First-principles data

[LAK on r2SCAN geometries] a-InGaZnO4 (low density, 5.24 g/cc), O atom (bonded to 1 In and 2 Ga; 2.79 Å from the defect) at an O vacancy (charge +2; the missing O was bonded to 2 Ga and 1 Zn; nearest metals Zn at 2.8 Å, Ga at 3.0 Å, Ga at 3.1 Å, Ga at 3.1 Å and Zn at 3.1 Å) (remark: such values missed their lab check; a learned potential made the glass; includes a lasting rearrangement of the glass): ¹⁷O quadrupolar coupling constant C_Q = 5.36 MHz